Calculated properties

Q: What does BEEF-vdW give for TaNbPd4 (Cmmm) (-2% biaxial strain in the (001) plane)?
A: The electronic density of states near the Fermi level (within about 0.2 eV) is 0.644 states/eV per atom.

Q: What does DFT (LDA) give for A15 V3Pd (Pm-3n)?
A: The electronic density of states near the Fermi level (within about 0.2 eV) is 1.599 states/eV per atom.

Task: estimate the r2SCAN+SOC result for BaRh2S6 (P-31m).
Answer: electronic density of states near the Fermi level (within about 0.2 eV) 0.471 states/eV per atom

Q: What does vdW-DF2 give for PtSn4-type Sn4Ir (+1% strain applied along the [001] axis) (remark: doubtful)?
A: The electronic density of states near the Fermi level (within about 0.2 eV) is 0.403 states/eV per atom.